At the revTPSS level, TiGe (No. 216) (remark: without LO-TO splitting) shows an ω_max(Γ) of 257 1/cm.
According to PBEsol+D3(BJ), double perovskite Cs2AgInBr6 (Fm-3m) (at 6 GPa) (remark: without LO-TO splitting) has an ω_max(Γ) of 249 1/cm.